DFT results

Q: What does r²SCAN+U+rVV10 give for ThTaMoO6 (thorium tantalum molybdenum oxide) (Pna21)?
A: The B0 is 195 GPa.

Q: What does r2SCAN meta-GGA give for Ti29N31 (titanium nitride) (P-1)?
A: The total magnetic moment per atom is 0.0 μB/atom.

Q: What does the study of a defect (r²SCAN+rVV10, along one configuration coordinate) give for a phosphorus atom occupying a sulfur lattice site in LiZn2AlS4 (lithium zinc aluminum sulfide) (Pc)?
A: The room-temperature spectral width of the acceptor emission is 0.45 eV and the Huang-Rhys factor of the defect is 16.2.

Task: estimate the r2SCAN meta-GGA result for SmPd2Pb (Pmma) (remark: 4f moments left out).
Answer: total magnetic moment per atom 0.0 μB/atom